Calculated properties

WMoSe<sub>4</sub> (No. 164); r2SCAN+rVV10; closest Mo–Se contact distance: 2.53 Å; closest W–Se contact distance: 2.53 Å